First-principles data

| Formula | Space group | Case | Functional | Remark | Result |
|---|---|---|---|---|---|
| a-InGaZnO₄ (cooling rate 3 K/ps) | - | O atom (of a hydroxyl; neighbours Zn at 2.10 Å (which has 4 O), In at 2.17 Å (5 O), In at 2.65 Å (6 O); H at 0.974 Å; 0.97 Å from the defect) at interstitial H (charge +1; as a hydroxyl; nearest metals Ga at 2.4 Å, Zn at 2.5 Å, In at 2.6 Å, In at 3.1 Å and Zn at 3.1 Å) | r2SCAN with a full core hole | such values missed their lab check; a learned potential made the glass | shift of the onset of the O K-edge absorption (relative to the same atom without the defect) 1.78 eV; shift of the centroid of the O K-edge absorption (relative to the same atom without the defect) 0.73 eV |
| a-GaZnO (Ga:Zn = 2:1) | - | Ga atom (bonded to 4 O; 3.34 Å from the defect) at an O vacancy with two H 3.4 and 5.8 Å away (charge +2; as one H on metal and a hydroxyl; the missing O was bonded to 2 Ga and 1 Zn; the metals nearest to the vacant site are Ga at 1.7 Å, Ga at 2.0 Å, Zn at 2.2 Å, Ga at 3.3 Å and Zn at 3.4 Å) | r2SCAN | such values missed their lab check; a learned potential made the glass; includes a lasting rearrangement of the glass; the sign means little, as η is near 1 | quadrupole coupling C_Q of ⁷¹Ga 17.3 MHz; field-gradient asymmetry η 0.94 |
| a-GaZnO (Ga:Zn = 1:5) | - | O atom (bonded to 1 Ga and 3 Zn; 3.32 Å from the defect) at interstitial H (charge -1; as H on metal; nearest metals Zn at 1.6 Å, Zn at 1.7 Å, Zn at 2.7 Å, Zn at 2.9 Å and Zn at 3.0 Å) | r2SCAN | not checked against measurements; a learned potential made the glass; usually not the lowest form at this charge; includes a lasting rearrangement of the glass; without the cell's charged background, about 0.2 eV higher per unit of positive charge; with the core hole its sign may differ | initial-state O 1s binding-energy shift (relative to its element's mean in the defect-free film) 0.27 eV; initial-state O 1s binding-energy shift (relative to the same atom without the defect) -0.08 eV |
| BN | F4̄3m | Gd_B | DD-RSH-CAM | not converged with the cell's size; 4f levels left out | transition level above valence band (+1/0) 0.79 eV; transition level below conduction band (+1/0) 5.75 eV |
| atomic nitrogen (one atom) on freestanding 1L 1H-WS₂ with one vacancy in the top S sublayer | - | from-below landing configuration | r2SCAN+rVV10 | - | height above the sheet's mid-plane -3.12 Å; Bader charge of N -0.94 e; magnetic moment in the PAW sphere of N 0.55 μB; shortest distance from the guest N to the sheet's S 1.54 Å; largest displacement of an atom of the sheet 0.08 Å; net spin moment 1 μB |
| Cu impurity at the coincidence-matched Rh(111)/bilayer-graphene heterointerface | - | 1 solute per 0.81 nm², 13:16 surface-cell coincidence, twist 13.9°, graphene strain -1.6% and -1.6% | rev-vdW-DF2 | not checked against measurements; an idealized interface, with no sites tried inside the graphene | segregation energy from a substitutional site in bulk Rh (negative if bound) (most stable site) -0.40 eV |
| the gas-phase dissociative electron attachment e⁻ + MgH(NEt2) → MgH + NEt2⁻ | - | - | r2SCAN-D4//ωB97X-D3(BJ) | not checked against measurements | thermochemical threshold energy at 0 K 2.19 eV |
| a 5-atom Re cluster on monolayer WS2 | - | lowest form found, unreacted with the surface | rev-vdW-DF2 | the same calculation in r2SCAN+rVV10 missed its lab check | energy per atom relative to the bulk metal 3.39 eV; binding energy per atom against free atoms (positive if bound) 4.69 eV |